Calculated properties

| crystal | case | theory | remark | TS energy vs. gas-phase reactant [eV] |
|---|---|---|---|---|
| reaction (CH3)2NNH2* → N(CH3)2* + NH2* on Ru(0001) precovered with 1.3 dmpd per nm² | 1.59 nm² cell, dmpd: 2,4-dimethylpentadienyl | r2SCAN+rVV10//rev-vdW-DF2 | the same calculation in rev-vdW-DF2 missed its lab check on clean surfaces' barriers; any barrier to entering the layer is left out | -1.23 |